Crystal & Symmetry & Theory & Result \\
\hline
Fr2Pt3Te4 & Fmmm & r2SCAN+rVV10 & mean net atomic charge of Fr from Bader analysis 0.79 e; mean net atomic charge of Pt from Bader analysis -0.46 e; mean net atomic charge of Te from Bader analysis -0.04 e \\
NiSe2 & P-3m1 & r2SCAN+rVV10 & mean net atomic charge of Ni from Bader analysis 0.48 e; mean net atomic charge of Se from Bader analysis -0.24 e \\
Ba5(BO3)3F & Pnma & r²SCAN & mean net atomic charge of Ba from Bader analysis 1.62 e; mean net atomic charge of B from Bader analysis 2.38 e; mean net atomic charge of O from Bader analysis -1.60 e; mean net atomic charge of F from Bader analysis -0.86 e \\
FrPaAs2 & R-3m & r2SCAN+rVV10 & mean net atomic charge of Fr from Bader analysis 0.73 e; mean net atomic charge of Pa from Bader analysis 1.91 e; mean net atomic charge of As from Bader analysis -1.32 e \\
Zr5Te & C2/m & r²SCAN & mean net atomic charge of Zr from Bader analysis 0.28 e; mean net atomic charge of Te from Bader analysis -1.39 e \\
LaMg11Pd & C2/m & r²SCAN & mean net atomic charge of La from Bader analysis 1.10 e; mean net atomic charge of Pd from Bader analysis -5.89 e \\
Mn2IrS4 & P4122 & r²SCAN & mean net atomic charge of Mn from Bader analysis 1.27 e; mean net atomic charge of Ir from Bader analysis 0.64 e; mean net atomic charge of S from Bader analysis -0.80 e \\
LaMnAgSi2 & I-4m2 & r²SCAN & mean net atomic charge of La from Bader analysis 1.51 e; mean net atomic charge of Mn from Bader analysis 0.52 e; mean net atomic charge of Ag from Bader analysis -0.54 e; mean net atomic charge of Si from Bader analysis -0.75 e \\
TiFeNi2 & P4/mmm & r²SCAN & mean net atomic charge of Ti from Bader analysis 1.37 e; mean net atomic charge of Fe from Bader analysis -0.13 e; mean net atomic charge of Ni from Bader analysis -0.62 e \\
CsSr2Nb3O10 & P4/mmm & r²SCAN & mean net atomic charge of Cs from Bader analysis 0.90 e; mean net atomic charge of Sr from Bader analysis 1.64 e; mean net atomic charge of Nb from Bader analysis 2.84 e; mean net atomic charge of O from Bader analysis -1.27 e \\
La2YbS4 & I-42d & r²SCAN & mean net atomic charge of La from Bader analysis 1.88 e; mean net atomic charge of Yb from Bader analysis 1.58 e; mean net atomic charge of S from Bader analysis -1.33 e \\
LiCa2RuO6 & P21/c & r²SCAN & mean net atomic charge of Li from Bader analysis 0.91 e; mean net atomic charge of Ca from Bader analysis 1.61 e; mean net atomic charge of Ru from Bader analysis 2.35 e; mean net atomic charge of O from Bader analysis -1.08 e \\
NaLiScCl5 & C2/c & r2SCAN+rVV10 & mean net atomic charge of Na from Bader analysis 0.90 e; mean net atomic charge of Li from Bader analysis 0.90 e; mean net atomic charge of Sc from Bader analysis 2.03 e; mean net atomic charge of Cl from Bader analysis -0.77 e \\
NbV2W3 & C2/m & r²SCAN & mean net atomic charge of Nb from Bader analysis 0.33 e; mean net atomic charge of V from Bader analysis 0.46 e; mean net atomic charge of W from Bader analysis -0.42 e \\
KMgRuCl6 & P312 & r2SCAN+rVV10 & mean net atomic charge of K from Bader analysis 0.88 e; mean net atomic charge of Mg from Bader analysis 1.73 e; mean net atomic charge of Ru from Bader analysis 1.23 e; mean net atomic charge of Cl from Bader analysis -0.64 e \\
Ta5Rh & Cmmm & r²SCAN & mean net atomic charge of Ta from Bader analysis 0.28 e; mean net atomic charge of Rh from Bader analysis -1.42 e \\
RbLiSiAs2 & C2/m & r2SCAN+rVV10 & mean net atomic charge of Rb from Bader analysis 0.77 e; mean net atomic charge of Li from Bader analysis 0.86 e; mean net atomic charge of Si from Bader analysis 1.05 e; mean net atomic charge of As from Bader analysis -1.34 e \\
BaCa2RhO5 & Immm & r²SCAN & mean net atomic charge of Ba from Bader analysis 1.56 e; mean net atomic charge of Ca from Bader analysis 1.56 e; mean net atomic charge of Rh from Bader analysis 1.58 e; mean net atomic charge of O from Bader analysis -1.25 e \\
CsLi2CeBr6 & R-3 & r2SCAN+U & mean net atomic charge of Cs from Bader analysis 0.89 e; mean net atomic charge of Li from Bader analysis 0.92 e; mean net atomic charge of Ce from Bader analysis 2.00 e; mean net atomic charge of Br from Bader analysis -0.79 e \\
C16H10F6N2O2Pd & P-1 & r2SCAN+rVV10 & mean net atomic charge of N from Bader analysis -1.26 e; mean net atomic charge of H from Bader analysis 0.10 e; mean net atomic charge of Pd from Bader analysis 0.91 e; mean net atomic charge of C from Bader analysis 0.44 e; mean net atomic charge of O from Bader analysis -1.14 e; mean net atomic charge of F from Bader analysis -0.68 e \\
C7H6O3S & P21/c & r2SCAN+rVV10 & mean net atomic charge of C from Bader analysis 0.38 e; mean net atomic charge of H from Bader analysis 0.09 e; mean net atomic charge of O from Bader analysis -1.16 e; mean net atomic charge of S from Bader analysis 0.30 e \\
CsRb2Al3F12 & R-3m & r²SCAN & mean net atomic charge of Cs from Bader analysis 0.92 e; mean net atomic charge of Rb from Bader analysis 0.94 e; mean net atomic charge of Al from Bader analysis 2.64 e; mean net atomic charge of F from Bader analysis -0.89 e \\
Ni12Sn3Si & P4/mmm & r²SCAN & mean net atomic charge of Ni from Bader analysis -0.18 e; mean net atomic charge of Sn from Bader analysis 0.58 e; mean net atomic charge of Si from Bader analysis 0.44 e \\
Ba2PoF2 & I4/mmm & r2SCAN+rVV10 & mean net atomic charge of Ba from Bader analysis 1.55 e; mean net atomic charge of Po from Bader analysis -1.37 e; mean net atomic charge of F from Bader analysis -0.86 e \\
KTP-type AgTiO(PO4) & - & r²SCAN & mean net atomic charge of Ag from Bader analysis 0.76 e; mean net atomic charge of Ti from Bader analysis 2.39 e; mean net atomic charge of P from Bader analysis 3.88 e; mean net atomic charge of O from Bader analysis -1.41 e \\
LaNi3Ir2 & Cmmm & r²SCAN & mean net atomic charge of La from Bader analysis 1.60 e; mean net atomic charge of Ni from Bader analysis -0.05 e; mean net atomic charge of Ir from Bader analysis -0.73 e \\
orthorhombic-I ZrO2 & Pbca & r²SCAN & mean net atomic charge of Zr from Bader analysis 2.69 e; mean net atomic charge of O from Bader analysis -1.35 e \\
CaBiVO5 & Pbca & r²SCAN & mean net atomic charge of Ca from Bader analysis 1.65 e; mean net atomic charge of Bi from Bader analysis 1.94 e; mean net atomic charge of V from Bader analysis 2.26 e; mean net atomic charge of O from Bader analysis -1.17 e \\
BiOAt & P4/nmm & r2SCAN+rVV10 & mean net atomic charge of Bi from Bader analysis 1.71 e; mean net atomic charge of O from Bader analysis -1.24 e; mean net atomic charge of At from Bader analysis -0.47 e \\
KLi2AsBr6 & R-3 & r2SCAN+rVV10 & mean net atomic charge of K from Bader analysis 0.86 e; mean net atomic charge of Li from Bader analysis 0.91 e; mean net atomic charge of As from Bader analysis 1.08 e; mean net atomic charge of Br from Bader analysis -0.63 e \\
Tl(NO3)3·3H2O & R-3 & r2SCAN+rVV10 & mean net atomic charge of Tl from Bader analysis 1.80 e; mean net atomic charge of N from Bader analysis 0.89 e; mean net atomic charge of H from Bader analysis 0.65 e; mean net atomic charge of O from Bader analysis -0.69 e \\
TlGdSe2 & R-3m & r2SCAN+rVV10 & mean net atomic charge of Tl from Bader analysis 0.57 e; mean net atomic charge of Gd from Bader analysis 1.85 e; mean net atomic charge of Se from Bader analysis -1.21 e \\